## silanol-terminated SiO<sub>2</sub>(101) in the α-cristobalite structure, α<sub>OH</sub> = 4.9 OH/nm² (single silanols only), reaction O-SiH(NMe2)2* + H → O-Si(NMe2)2* + H2 (hydrogen abstraction by a radical; following O-H* + SiH(NMe2)3 → O-SiH(NMe2)2* + HNMe2; the grafted Si is bonded to one O of the surface), lateral cell area of 1.63 nm²
RPBE//r²SCAN+rVV10 results
remark: not checked against measurements
binding energy before reaction (negative if bound): 0.08 eV
E<sub>rxn</sub> (separated products vs. separated reactants): -0.63 eV
energy change from separated reactants to products still adsorbed on the surface: -0.62 eV
ΔE<sub>des</sub> of the gaseous product: -0.01 eV